First-principles data

Ba2LaTaO6 (Fm-3m, #225) was studied in PBE, where its D_calc equals 6.868 g/cm³, its average nearest-neighbor distance ⟨dNN⟩ equals 2.259 angstrom, its cell length a equals 8.741 angstrom and its average nearest-neighbor distance at the 6-coordinate La site equals 2.366 angstrom.